DFT results

Formula	Space group	System	Theory	V/N [A^3/atom]
K2BaIrO4	I-4m2	-2% biaxial strain in the (001) plane	DFT-PBEsol	16.8